Simulation summary

MACE-MPA-0 (machine-learned potential) gives monoclinic ZrTi3Si3Ge (space group Pm, monoclinic) ((001) biaxial strain, ε = +2.4%) an energy relative to the unstrained cell of 13.15 meV/atom and a mean in-plane stress, positive in tension of 5.435 GPa.
PET-OMAD-S (machine-learned potential) gives GeSi15 (space group Amm2) (-1.6% biaxial strain in the (010) plane) an energy relative to the unstrained cell of 5.688 meV/atom and a mean in-plane stress, positive in tension of -2.816 GPa.
SevenNet-l3i5 (machine-learned potential) gives cubic FeIrMn2 (space group Fm-3m, cubic) (+1% axial strain in the [001] direction) an energy relative to the unstrained cell of 0.674 meV/atom and a uniaxial stress, positive in tension of 1.690 GPa.
PET-OMat-S+D3(BJ) (machine-learned potential) gives trigonal In3GaSe4 (space group P3m1, trigonal) (+2% axial strain in the [11-20] direction) an energy relative to the unstrained cell of 1.831 meV/atom and a uniaxial stress, positive in tension of 1.048 GPa.